HgC12F23 (space group P-1)
functional: rev-vdW-DF2
density: 2.66 g/cm³
energy above competing phases: 407 meV/atom